Computed values

Cd2HgF6 [I4/mmm] by r²SCAN+rVV10 -> splitting between the top two valence bands at the VBM 0.27 eV, minimum CB to CB+1 separation ΔE_min around the CBM 2.92 eV, smallest energy separation to the next band among states near the valence band maximum 0.00 eV
NaSn2O2F5 [C2/m] by r²SCAN+rVV10 -> splitting between the top two valence bands at the VBM 0.09 eV, minimum CB to CB+1 separation ΔE_min around the CBM 2.89 eV, smallest energy separation to the next band among states near the valence band maximum 0.01 eV
Li2SnF6 [P-31m] by r²SCAN+rVV10 -> splitting between the top two valence bands at the VBM 0.20 eV, smallest energy separation to the next band among states near the valence band maximum 0.00 eV, absolute CBM offset between spin channels 0.00 eV, abs(E_v↑ − E_v↓) 0.00 eV
HfCl2F2 [I4/mmm] by r²SCAN+rVV10 -> splitting between the top two valence bands at the VBM 0.00 eV, minimum CB to CB+1 separation ΔE_min around the CBM 0.70 eV, smallest energy separation to the next band among states near the valence band maximum 0.00 eV